Calculated properties

We ran r2SCAN on r2SCAN+rVV10 geometries on a W atom (bonded to 6 F, and to O of the surface) of intact adsorbed WF6 on bare, unpassivated (001) surface of the monoclinic polymorph of HfO2 (areal coverage of 0.95 per square nanometer) (remark: the surface is metastable, as it has a lower form; at best metastable, as a reacted form is lower; a bond of the surface opens; less sure, as electrons probably drifted into a level that the hole pulls down) and found that its W Bader charge (core-hole state, incl. hole charge) is 3.05 e and its ΔN_Bader of the adsorbate (core-hole state minus ground state, overestimates charge transfer) is 0.64.